With DFT-PBEsol, we obtain for AgCu2AsS4 [Pmn21] a ΔEf of -0.19 eV per atom.

Calculations on W2Sb3 [C2/m] with SOGGA yield a ΔEf of 0.19 eV per atom.

With PET-OMat-S (machine-learned potential), we obtain for BaAg2SiS2Te2 [C2] a ΔEf of -0.70 eV per atom.

With TM, we obtain for GeIKO6 [P312, #149] (remark: doubtful: it includes the strain energy of another functional's geometry) a ΔEf of -1.24 eV per atom.